First-principles data

- EuAl2 in Fd-3m, (111) surface, ending in half a plane of Al over Eu: r2SCAN meta-GGA surface formation energy 1.06 J/m²
- YSi in P21/m, (0110) surface, ending in Si over Y: r2SCAN meta-GGA displacement of surface silicon atoms away from the middle of the slab 0.00 angstrom